heterobilayer of monolayer H-WTe₂ over a polar monolayer of CuInP₂S₆, √3×√3 on 1×1 cells, rotated by 30°, the polar layer strained to fit, the polar layer's dipole away from H-WTe2, which lies on its side without the Cu / HSE06 on r²SCAN+rVV10 geometries (remark: not checked against measurements) / calculated band gap: 0.8 eV
Mg-Mo co-doped m-ZrO₂ (P21/c), 6.25 cat% Mg and 6.25 cat% Mo, stress-free, one quasi-random Zr28Mg2Mo2O64 cell / hybrid DFT (HSE06) (remark: not checked against measurements) / calculated band gap (counting any defect levels): 3.4 eV